Computed values

With HISS, we obtain for the F_O–V_O pair in monoclinic hafnium(IV) oxide in P21/c (O sites: CN = 3 to Hf, d_avg = 2.08 Å, and CN = 3 to Hf, d_avg = 2.08 Å, M = 1 μB (q = +2), 0 μB (q = +1), metastable at q = +1) (remark: the pair isn't bound at some charges; such values missed their lab check) a luminescence band width at 0 K for capture of an electron by the defect with charge +2 of 0.48 eV.